Computed values

Cd2PCl (R-3m), on the lattice of Cd2AsCl | PW91 | density of states within about 0.2 eV of the Fermi level: 0.172 states/eV per atom | mean Fermi velocity: 4.559 10⁵ m/s
MoCrO$_6$ (Amm2, no. 38), under biaxial strain of +2.4% in the (001) plane | PBEsol | lattice constant a: 7.054 Å | lattice constant b: 5.800 Å | lattice constant c: 5.494 Å | density: 3.604 g/cm³ | mean distance to the nearest neighbour: 1.692 Å | shortest distance from Cr to its first shell of neighbours: 1.582 Å
SrAl4 (I4/mmm), +0.8% biaxial strain in the (100) plane | PBEsol | lattice constant c: 11.29 Å | density: 2.954 g/cm³ | mean distance to the nearest neighbour: 2.790 Å | shortest distance from Sr to its first shell of neighbours: 3.383 Å | longest distance from Sr to its first shell of neighbours: 3.604 Å | strain normal to the (100) plane: -0.751 % [experiment: unstrained SrAl4 (tetragonal, I4/mmm): c = 11.1 Å; unstrained SrAl4 (I4/mmm): density = 2.948 g/cm³ (X-ray density)]
RbMn$_2$F$_5$ (Imma, no. 74) | r2SCAN | net moment: 0.00 μB per atom
Hf$_2$TiMoC$_4$ (C2/m, no. 12), under uniaxial strain of -1.5% in the [010] direction | WC | density of states within about 0.2 eV of the Fermi level: 0.350 states/eV per atom
Nb$_2$Zr$_2$CN (P4mm, no. 99) | PBEsol | energy of formation: -0.73 eV per atom
Sn$_2$HfTiO$_6$ (Fm$\bar{3}$m, no. 225), constrained to the Pb$_2$HfTiO$_6$ lattice | PBE | computed smallest direct gap: 1.827 eV
TiGeSi$_2$O$_8$ (Immm, no. 71), under biaxial strain of +2% in the (100) plane, other dimensions fixed | rSCAN | hole mass (harmonic mean over directions): 1.606 m_e | energy relative to the unstrained cell: 11.67 meV/atom | mean in-plane stress, positive in tension: 10.54 GPa
ordered CdS$_{0.5}$Se$_{0.5}$ (Cm, no. 8) | PBEsol | computed smallest direct gap: 0.617 eV
PbCdSe$_2$ (R$\bar{3}$m, no. 166) | SevenNet-0 (machine-learned potential) (remark: without LO-TO splitting) | top optical phonon: 162 cm⁻¹
WMo$_2$ (P$\bar{3}$m1, no. 164), under biaxial strain of -0.5% in the (0001) plane | PET-MAD-S 1.6 (machine-learned potential) | volume: 15.8 Å³ per atom
GeMoS$_2$Se$_2$ (Cm, no. 8), constrained to the SnMoS$_2$Se$_2$ lattice | rev-vdW-DF2 | density of states within about 0.2 eV of the Fermi level: 0.442 states/eV per atom
Co$_2$Al$_6$B$_4$O$_{17}$ (Cm, no. 8) | PBE+U | volume: 11.4 Å³ per atom
K2TiF6 (P-3m1), +4.5% shear strain between [11-20] and [1-100] | r2SCAN (remark: doubtful) | hole mass (harmonic mean over directions): 5.487 m_e
LaY$_3$O$_6$ (R3, no. 146), under biaxial strain of +2.4% in the (0001) plane | PBEsol | volume: 15.2 Å³ per atom
V$_2$W$_3$ (C2/m, no. 12), under uniaxial strain of +2.4% in the [001] direction | PBEsol | longest distance from V to its first shell of neighbours: 3.098 Å | mean transverse strain: -0.824 %